Within PET-OMAD-S (machine-learned potential), rhombohedral In3AlPAs3 (R3m) is found to have a heat of formation of -0.24 eV/atom.

L12 Ni3Pd (Pm-3m) was studied in rVV10, where its B0 equals 182 GPa.